Q: What does PBEsol give for CdZnO₂ in Pmc2₁ (+0.75% biaxial strain in the (010) plane)?
A: The energy difference ΔE with respect to the unstrained lattice is 0.509 meV atom⁻¹ and the mean in-plane stress σ∥ (positive = tensile) is 0.880 GPa.

Task: estimate the MACE-MPA-0 (machine-learned potential) result for SnGeS₄ in I4̄ (+1.6% uniaxial strain along [100]).
Answer: energy difference ΔE with respect to the unstrained lattice 0.404 meV atom⁻¹ and σ_uniaxial (tensile > 0) 0.293 GPa

Q: What does PET-OMAD-S (machine-learned potential) give for NiSe in Fm3̄m (+1% biaxial strain in the (001) plane)?
A: The energy difference ΔE with respect to the unstrained lattice is 2.615 meV atom⁻¹ and the mean in-plane stress σ∥ (positive = tensile) is 2.770 GPa.

Q: What does SevenNet-l3i5 (machine-learned potential) give for ZrTiO₄ in Pc (+3.6% shear strain between [001] and [010])?
A: The energy difference ΔE with respect to the unstrained lattice is 2.963 meV atom⁻¹ and the σ_shear is 2.333 GPa.